Calculated properties

Within r²SCAN, KSb4O6I (P6/mmm, No. 191) is found to have a formation energy of -1.41 eV per atom.
Within r²SCAN, CsTb(CO3)2 (C2/c, No. 15) is found to have a me* of 1.20 m0.
Within HSE, Cs2AgCrBr6 (Fm-3m, No. 225) is found to have a calculated band gap of 2.06 eV.
DyNi2B2C (I4/mmm) was studied in r²SCAN, where its rigidity modulus equals 81.3 GPa, its elastic modulus equals 214 GPa, its Poisson's coefficient ν equals 0.32, its calculated density equals 8.11 g cm⁻³, its B equals 197 GPa and its universal anisotropy index (5G_V/GR + KV/KR − 6) equals 0.43. As measured, it has a bulk modulus of 200 GPa.